Simulation summary

When a (0001) slab of LaZnPb (space group P6<sub>3</sub>/mmc) is calculated with r2SCAN meta-GGA, the E<sub>surf</sub> is 1.06 J/m^2.

We ran r²SCAN+rVV10 on the (321) surface of La4PbSb2 (space group I-42d) and found that its E<sub>surf</sub> is 1.01 J/m^2.